V_O near the a-HfO2/a-Al2O3 interface, z = 1.7 Å into a-HfO2 (z = 0 at interface 2), bonding neighbors: 1 Al, 2 Hf
functional: HSE06
remark: one site in one model; the glass itself may hold the carrier; not converged with the cell's size; this method missed its lab check
transition level above valence band of amorphous HfO2 (0/-1): 4.85 eV
transition level below conduction band of amorphous HfO2 (0/-1): 0.71 eV
transition level above valence band of amorphous Al2O3 (0/-1): 4.60 eV
transition level below conduction band of amorphous Al2O3 (0/-1): 0.84 eV

V_O near the a-HfO2/a-In3GaZn2O8 interface, a-In3GaZn2O8 side, 5.5 Å from interface 2, local coordination 1 Ga + 1 In + 1 Zn
functional: HSE06
remark: one site in one model; one charge is only metastable; the glass itself may hold the carrier; a nearby site is lower; a lower state of another sort isn't counted; not converged with the cell's size; a lower structure may be missing; this method missed its lab check
transition level above valence band of amorphous HfO2 (+2/0): 2.70 eV
transition level below conduction band of amorphous HfO2 (+2/0): 2.85 eV

O-deficient site (V_O) with added H close to the a-HfO2/a-SiO2 interface, a-HfO2 side of interface 1, d = 1.2 Å
functional: r²SCAN
remark: one site in one model; the passivant doesn't stay bonded at the defect; includes a wider rearrangement of the stack; the same calculation in HSE06 missed its lab check
transition level above valence band of amorphous HfO2 (+3/+1): 2.24 eV

a Ga dangling bond (backed by three As) near the interface of HfO2 on GaAs(110), 0.9 Å into the GaAs from interface 1, the upper (110) face of GaAs against HfO2
functional: HSE06
remark: one site in one model; this method failed its lab check on Si and SiC
transition level above valence band of amorphous HfO2 (0/-1): 4.56 eV
transition level below conduction band of amorphous HfO2 (0/-1): 0.99 eV

twofold-coordinated O with a dangling bond (bonded to two Hf) near the a-HfO2/monolayer-WS2 interface, a-HfO2 side of interface 1, d = 1.2 Å
functional: HSE06+D3(BJ)
remark: one site in one model; one charge is only metastable; the glass itself may hold the carrier; this method missed its lab check
transition level above valence band of amorphous HfO2 (0/-1): 0.88 eV
transition level below conduction band of amorphous HfO2 (0/-1): 4.67 eV

H interstitial near the amorphous HfO2/amorphous InGa3Zn2O8 interface, host a-HfO2, depth from interface 2: 3.4 Å, bonded neighbors: 1 O at q = +1, 2 Hf at q = -1
functional: HSE06
remark: one site in one model; one charge is only metastable; this method missed its lab check
transition level above valence band of amorphous HfO2 (+1/-1): 3.56 eV
transition level below conduction band of amorphous HfO2 (+1/-1): 1.99 eV

O interstitial near the amorphous HfO2/amorphous InGaZn4O7 interface, z = 4.3 Å into a-HfO2 (z = 0 at interface 1), bonding neighbors: q = +2, 2 Hf + 1 O, and q = -2, 3 Hf
functional: HSE06
remark: one site in one model; the glass itself may hold the carrier; not converged with the cell's size; this method missed its lab check
transition level above valence band of amorphous HfO2 (0/-2): 1.85 eV
transition level below conduction band of amorphous HfO2 (0/-2): 3.70 eV

V_O near the a-HfO2/a-InGaZnO4 interface, d = 4.0 Å from interface 1 into a-InGaZnO4, local coordination 3 × Ga
functional: HSE06
remark: one site in one model; one charge is only metastable; the glass itself may hold the carrier; includes a wider rearrangement of the stack; not converged with the cell's size; a lower structure may be missing; this method missed its lab check
transition level above valence band of amorphous HfO2 (+2/0): 2.55 eV
transition level below conduction band of amorphous HfO2 (+2/0): 3.00 eV

an O vacancy near the interface of HfO2 on Si(001), 6.6 Å into the amorphous HfO2 from interface 2, the lower (001) face of Si against HfO2, at a site bonded to 3 Hf
functional: HSE06
remark: one site in one model; one charge is only metastable; a lower structure may be missing; this method missed its lab check
transition level above valence band of amorphous HfO2 (+2/0): 3.90 eV
transition level below conduction band of amorphous HfO2 (+2/0): 1.65 eV